Calculated properties

Formula, Space group, Method, ΔHf [eV atom⁻¹]
Mg3Hg3Se5Te, P3m1, LDA, -0.64
SrCuSn, P63/mmc, PBEsol, -0.40
Hg4Se3Te, Amm2, BEEF-vdW, -0.06
TiTa2Si6, C222, BEEF-vdW, -0.50